Computed values

| crystal | space group | functional | E$_f$ [eV atom⁻¹] |
|---|---|---|---|
| CsKSr2Cl6 | Immm | r2SCAN+rVV10 | -2.66 |
| NiMn$_2$F$_6$ | C2/m | r2SCAN+U | -2.71 |